First-principles data

Within ωB97X-D3(BJ), the product-side complex on the gas-phase ligand-exchange pathway from MoCl₅ + Zn(C₂H₅)₂ to Mo(C₂H₅)Cl₄ + Zn(C₂H₅)Cl (doublet) is found to have a ΔS with respect to the free reactants at 298 K and 1 bar of -198.3 J/(mol K), a Mo–C bond length (additional bond between the reactants) of 2.45 angstrom, a Mayer bond order of the additional Mo–C bond between the two reactants of 0.28, a Mo–H bond length (additional bond between the reactants) of 1.98 angstrom, a Mayer bond order of the additional Mo–H bond between the two reactants of 0.25 and a d(Cl–Zn) of the shorter extra bond linking the two reactants of 2.39 angstrom.

Within ωB97X-D3(BJ), gaseous MoF4⁻ (quartet, anion of: molybdenum tetrafluoride) is found to have an E_ZPE of 0.196 eV, a lowest vibrational frequency in the harmonic approximation of 108 cm^-1 and a highest harmonic frequency of 593 cm^-1.

Within HSE, L12 VRh₃ (remark: not checked against measurements; this method has a lower state, which isn't used) is found to have a specific Sharvin conductance, (001) plane of 0.766 ×10¹⁵ S/m², a specific Sharvin conductance, (110) plane of 0.720 ×10¹⁵ S/m², a specific Sharvin conductance, (111) plane of 0.729 ×10¹⁵ S/m² and a ⟨G/A⟩ in the ballistic limit, averaged over all plane normals of 0.738 ×10¹⁵ S/m².

RuO4 adsorbed on a full inhibitor layer of bis(dimethylamino)dimethylsilane (bound by SiMe2(NMe2)2 → SiC6H17N2* + ½ H2; 1.9 per nm²), less one molecule per cell, on clean Ru(0001) (1.57 nm² cell) was studied in r2SCAN+rVV10, where its shortest O–Ru distance between the molecule and the surface (O in the molecule, Ru in the surface) equals 1.95 angstrom, its vertical position of the precursor's Ru atom relative to the topmost non-hydrogen atom of the unperturbed layer, positive above equals -2.0 angstrom and its total Bader charge of the adsorbed molecule equals -1.58 e.

Within r2SCAN+rVV10//rev-vdW-DF2, the decomposition of surface-bound MoBr₄ to surface-bound MoBr₃ and Br on Mo(110) with 8.0 coadsorbed N atoms per nm² (1.12 nm² cell) (remark: the same calculation in rev-vdW-DF2 missed its lab check on clean surfaces' barriers; the layer rearranges into a higher form than its reference, and a lower one may exist; an adsorbed state may be short-lived; it may split as it lands; the saddle has no imaginary mode on a rigid slab) is found to have a reaction barrier measured from the adsorbed reactant of 0.53 eV.

Within transition-state theory on optB88-vdW//r2SCAN+rVV10, the reaction O-H* + HfCpCl3 → O-Hf(C5H5)Cl2* + HCl (HfCpCl3 = trichloro(cyclopentadienyl)hafnium) on β-phase Si₃N₄(0001) covered by 6.0 OH and 6.0 NH per nm² (1.50 nm² cell, gas at 10 Pa) (remark: r2SCAN+rVV10 missed its lab check on sticking probabilities; includes a surface proton's move; the slab has a lower form) is found to have an activation energy for reaction out of the adsorbed state from the Arrhenius equation at 250 °C of 0.96 eV and a log10 of the rate constant from the adsorbed state in s⁻¹ at 250 °C of 3.8.

Within transition-state theory on HSE06-D3(BJ)//r2SCAN+rVV10, GeH4 adsorbed on bare Si0.5Ge0.5(100), with buckled dimers (p(2×2)) (1.22 nm² cell, gas at 10 Pa) (remark: not checked against measurements; one random arrangement of the alloy) is found to have a log10 of the fractional coverage of physisorbed or chemisorbed intact molecules in equilibrium with the gas at 250 °C, not counting reactions of -5.4.

aqueous [Ta(C4H5NO4)(OH)3] (octahedral, singlet, ligand bound by 1 amine N and 2 carboxyl O; ligand, in any protonation state: iminodiacetate) was studied in ωB97M-V/SMD//B3LYP-D4 with 12 explicit outer waters, where its net intrinsic atomic orbital charge of the outer-sphere water molecules equals 0.09 e.

Nitrogen at an interstitial site (Nᵢ) in Te-I (in the growth that favours it most, with chemical potentials relative to the elements of -1.03 eV for N) was studied in r2SCAN+rVV10 with HSE06 band edges (remark: an unsure finite-size correction; a lower state may be missing; not checked against measurements), where its formation energy at the VBM for charge state +1 equals 3.92 eV, its formation energy at the VBM for charge state 0 equals 4.05 eV, its formation energy at the VBM for charge state -1 equals 4.27 eV, its formation energy at the VBM for charge state -2 equals 5.60 eV, its formation energy at the VBM for charge state -3 equals 6.17 eV and its E_form (EF at midgap) equals 3.96 eV.

a short-circuited Al(111)/wurtzite Al₀.₆₇Sc₀.₃₃N(0001)/Al(111) capacitor (8 cation planes thick, ordered alloy with zigzag chains of the rarer cation, fcc Al strained to fit the film, abrupt single-domain model, with 1 N added for each outermost cation at its top interface) was studied in PBEsol on r2SCAN+rVV10 geometries (remark: not checked against measurements; an electrode reconstructed; a band edge is near the Fermi level in r2SCAN+rVV10, so carriers may spill into the film; such voltages were far off in lab checks, mostly with the wrong sign), where its internal bias voltage at zero displacement field (top minus bottom electron barrier height) equals -0.09 V.

Within harmonic transition-state theory on r2SCAN+rVV10//rev-vdW-DF2, the reaction CH2CHCH2* → CH2CHCH* + H* on Si-terminated NiSi2(111) (remark: the same calculation in rev-vdW-DF2 missed its lab check on barriers) is found to have a 200 °C forward rate constant, log10(k/s⁻¹) of -0.9, a 300 °C forward rate constant, log10(k/s⁻¹) of 1.8, a 400 °C forward rate constant, log10(k/s⁻¹) of 3.6 and a lg(k_rev/s⁻¹) at 300 °C, site-normalised, unit coverages of 0.7.

Within r²SCAN, B at the Σ5 symmetric tilt grain boundary on the (310) plane with [001] tilt axis in fcc Ir (one solute atom per 0.94 nm²) (remark: not checked against measurements) is found to have a free-surface segregation energy from an interstitial site in bulk Ir (negative if bound), solute left where the cleavage finds it of -2.06 eV.

Within DD-r2SCAN, germanium at the lanthanum position (Ge_La) in hexagonal La₂O₃ (P3̄m1) (in its lowest form at each charge) (remark: not checked against measurements) is found to have a lowest diagonal component of the elastic dipole tensor in its principal axes, for charge state -1 and a Fermi level at the valence band edge (positive if it swells the crystal) of 1.4 eV, an elastic dipole P_mid (intermediate eigenvalue, positive for outward expansion of the crystal), charge -1, EF = VBM of 2.3 eV and a highest elastic dipole principal value for the defect with charge -1, Fermi level at the top of the valence band (expansion positive) of 5.6 eV.

Within B2GP-PLYP-D3(BJ)//ωB97X-D3(BJ), the reaction CoI(CO)₃(g) + e⁻ → Co(CO)₃⁺(g) + I(g) + 2e⁻ (remark: not checked against measurements; a ground state's spin is unsure) is found to have a 0 K thermochemical limit for the reaction of 9.68 eV.

the gas-phase dissociative ionization e⁻ + B(allyl)Cl2 → BCl2⁺ + allyl + 2 e⁻ was studied in ωB97M-V//ωB97X-D3(BJ) (remark: not checked against measurements), where its 0 K thermochemical limit for the reaction equals 11.09 eV.

MgNiGe (Pnma) ((011) top surface, current along [100], single crystal with fully diffuse surfaces) was studied in r2SCAN + a Boltzmann size-effect model (remark: not checked against measurements; its bulk resistivity comes from a calculation that missed its lab check), where its 295 K resistivity of a square nanowire, 5 nm × 5 nm cross-section equals 81.4 μΩ-cm, its 295 K resistivity of a square nanowire, 10 nm × 10 nm cross-section equals 56.3 μΩ-cm and its 295 K resistivity of a square nanowire, 20 nm × 20 nm cross-section equals 43.4 μΩ-cm.

Within ωB97M-V//ωB97X-D3(BJ), the gas-phase dissociation SiH2(vinyl)⁺ → SiH2⁺ + C2H3 (remark: not checked against measurements) is found to have a reaction energy for dissociation at 0 K of 5.11 eV.

Within RPBE on rescaled r2SCAN geometries, the V_Ti–H complex in TiSi₂ (Cmcm) (H next to 2 Si and 2 Ti, including the vacancy's formation, H taken from H2 gas, removed Ti referred to the pure element) (remark: not checked against measurements) is found to have a solution energy E_sol excluding zero-point energy of 3.49 eV and a ZPE-corrected solution energy (ZPE from r2SCAN) of 3.52 eV.

the dissociation step *W(CO)₅ → *W(CO)₄ + *CO on the (110) facet of W was studied in rev-vdW-DF2 (remark: this method puts whole depositions too far uphill), where its reaction energy with each species adsorbed separately equals -0.05 eV.

Within transition-state theory on PBE0-D3(BJ), the gas-phase reaction PH3 + HF → PH2F + H2 (remark: not checked against measurements; the barrier from the reactants' complex may be much higher) is found to have a log10 of the rate per molecule in s⁻¹ at a co-reactant partial pressure of 100 Pa and 200 °C of -23.5, a log10 of the rate per molecule in s⁻¹ at a co-reactant partial pressure of 100 Pa and 300 °C of -18.7 and a log10 of the rate per molecule in s⁻¹ at a co-reactant partial pressure of 100 Pa and 400 °C of -15.3.

Within GGA-PBEsol, La,Si-codoped polar orthorhombic (Pca2_1) Hf₀.₅Zr₀.₅O₂ with La on 6.25% and Si on 3.12% of the cation sites and compensating vacancies on 1.56% of the O sites (stress-free, one quasi-random Zr15Hf14La2SiO63 cell) (remark: not checked against measurements) is found to have an arithmetic mean of the Voigt and Reuss bulk moduli of 191 GPa and a polycrystalline shear modulus in the Hill approximation of 87 GPa.

A surface O atom (bonded to 3 Hf, and to Hf of the adsorbate; 1.3 Å below the adsorbate-free surface's top heavy atom) beside intact adsorbed HfBr4 on hydroxylated (1̄11) surface of monoclinic HfO₂ with 2.3 terminal and 2.3 bridging OH groups per nm² (coverage 0.76 per nm²) was studied in HSE06 ΔSCF on r2SCAN+rVV10 geometries (remark: its lab check passed, but had no case like this; at best metastable, as a reacted form is lower; a bond of the surface opens), where its EB(O 1s) (adsorbate-free surface E_vac = 0, calibrated to one experimental line) equals 535.49 eV and its binding energy offset of the oxygen 1s photoemission peak from the substrate's own peak equals 0.30 eV.

wz-ZnO:Na,Ga with 16.7% Na and 16.7% Ga as percentages of all cation sites (stress-free, one quasi-random Zn32Na8Ga8O48 cell) was studied in r²SCAN (remark: the same calculation in r2SCAN+rVV10 missed its lab check), where its ε∞,⊥ equals 4.03 and its ε∞ parallel to c equals 4.11.

the reactant complex of the gas-phase reaction Zr(N(CH3)2)4 + SiH(NH2)3 → ZrH(N(CH3)2)3 + Si(NH2)3(N(CH3)2) (singlet; second reactant: a molecular model of a hydride on nitride; surface modeled: silicon nitride) was studied in ωB97X-D3(BJ), where its Zr-N internuclear distance for the bond broken in going from reactants to products equals 2.05 angstrom, its Mayer bond order (MBO) of the Zr–N bond cleaved during the reaction equals 0.95, its Si-H internuclear distance for the bond broken in going from reactants to products equals 1.48 angstrom, its Mayer bond order (MBO) of the Si–H bond cleaved during the reaction equals 0.95, its d(Zr–H) for the bond formed by the reaction equals 3.87 angstrom and its MBO of the Zr–H bond that forms in the reaction equals 0.00.

The reaction O-H* + Hf(NMe2)4 → O-Hf(NMe2)3* + HNMe2 (Hf(NMe2)4 = tetrakis(dimethylamido)hafnium) at a full inhibitor layer of acetic acid (bound by AcOH + OH* → C2H3O2* + H2O; 0.7 per nm²) on SiOCH model surface of methylated a-SiO₂ (2.8 Si-CH₃/nm², 1.4 OH/nm²) (1.45 nm² cell, gas at 10 Pa) was studied in transition-state theory on ωB97M-V//r2SCAN+rVV10 (remark: not checked against measurements; one patch of a glass that a learned potential made; the slab may have a lower form; with estimated vibrations), where its Ea for desorption of the gaseous product (Arrhenius, 250 °C) equals 0.70 eV and its log10 k in s⁻¹ for the product desorption step at 250 °C equals 10.9.

an O vacancy near the interface of amorphous HfO2 on monolayer MoS2 (5.2 Å into the amorphous HfO2 from interface 1, at a site bonded to 4 Hf) was studied in HSE06+D3(BJ) (remark: one site in one model), where its spin-only total magnetic moment of the supercell, charge state 0 equals 0.00 μB and its shortest Hf-Hf distance across the vacancy in charge state 0 equals 3.21 angstrom.

The reaction aniline → C6H7N(H)* (in which the surface's O-H bond parts, with what it took from the surface in brackets) on amorphous MoO3 with 4.1 OH per nm² (a model of molybdenum's native oxide) (1.46 nm² cell) was studied in ωB97M-V//r2SCAN+rVV10 (remark: not checked against measurements; one patch of a glass that a learned potential made), where its reaction energy from the separated reactants to the adsorbed products equals -0.95 eV.

Within ωB97M-V//ωB97X-D3(BJ), gaseous MnF⁻ (anion of: manganese monofluoride) is found to have a ground state multiplicity M of 6.

the aqueous cleavage of the Ge-H bond of GeH(GeH3)2-H (a cluster model of germanium) by HF2⁻ (3 further explicit waters, etchant at 1 mol/L, direct path with no adduct) was studied in ωB97M-V/SMD//B3LYP-D4 (remark: this method missed its lab check), where its Gibbs energy change ΔG for forming the prereaction complex from the separated reactants at 25 °C equals 27.7 kJ/mol, its ΔG‡ vs. separated reactants (Ge–F formation, Ge–H cleavage, H transfer, 25 °C) equals 133.4 kJ/mol and its Gibbs energy ΔG of the post-reactive complex relative to the reactants at infinite separation (25 °C) equals 18.3 kJ/mol.

A C atom (in CH3; bonded to 3 H, and to Si of the surface) of reacted CH2 (turned into CH3 (with H from the slab, on Si)) on hydrogen-passivated Si(100)-2×1 surface with a single H on every dimer atom (coverage 0.85 per nm²) was studied in r2SCAN+rVV10 (remark: other products may be lower), where its internuclear distance of the carbon-hydrogen bond equals 1.09 angstrom, its interatomic distance of the C-Si bond (adsorbate to substrate) equals 1.89 angstrom and its height above the topmost non-hydrogen atom of the adsorbate-free surface equals 1.8 angstrom.

Within HSE, oxygen vacancy (V_O) in amorphous indium gallium oxide with In:Ga = 1:1 (Fermi level at the conduction band minimum, against ½O2) (remark: a learned potential made the glass; not checked against measurements; some of its traps are shallow in r2SCAN, and may ionise in a larger cell) is found to have a standard deviation of the formation energy over sites, charge state 0 of 0.47 eV.

Mo(NH₃)(CO)₄ on Mo/N-terminated β-Mo₂N(001) was studied in rev-vdW-DF2, where its d(Mo–N) in the adsorbate equals 2.26 angstrom.